DFT results

Q: What does HSE give for interstitial O2 in low-density a-InGaZnO4 (5.53 g/cm³) (at a void-edge site hosting molecular O2 (S = 1) at q = 0, neither O coordinated to a metal, EF = EC, O2 gas reference) (remark: a learned potential made the glass; not checked against measurements, and a related check on crystals missed; without dispersion; one site in one model)?
A: The energy required to form the defect in charge state 0 is 0.04 eV.

Q: What does transition-state theory on ωB97M-V//r2SCAN+rVV10 give for the reaction [C4H7O2]* + HfCl4 → Cl* + [C4H7O2]HfCl3 at a full inhibitor layer of butanoic acid (bound by nPrCOOH + OH* → C4H7O2* + H2O; 3.4 per nm²) on amorphous SiO2 with 4.1 OH/nm² (1.45 nm² periodic slab, gas held at 10 Pa) (remark: not checked against measurements; an unconfirmed saddle; one patch of a glass that a learned potential made; the separated products may be too high; the slab has a lower form; with estimated vibrations)?
A: The log10(r_net / s⁻¹) per site at 150 °C, competing reactions neglected is -5.3, the log10(r_net / s⁻¹) per site at 250 °C, competing reactions neglected is -2.0 and the log10(r_net / s⁻¹) per site at 350 °C, competing reactions neglected is 0.6.

Task: estimate the r2SCAN+rVV10 result for Zn-Ta codoped zincblende AlN with 33.3% and 16.7% of the cations replaced, respectively (fully relaxed Al24Zn16Ta8N48 supercell, one special quasi-random structure).
Answer: mean Bader charge on Al atoms 2.49 e, mean Bader charge on Ta atoms 2.45 e, mean Bader charge on Zn atoms 1.09 e and mean Bader charge on N atoms -2.02 e

Task: estimate the DD-RSH-CAM result for substitutional Sn on the P site (Sn_{P}) in zinc-blende AlP (F-43m) (remark: a charge may not be stable; this method missed its lab check).
Answer: upper limit of the stable charge-state range 2 e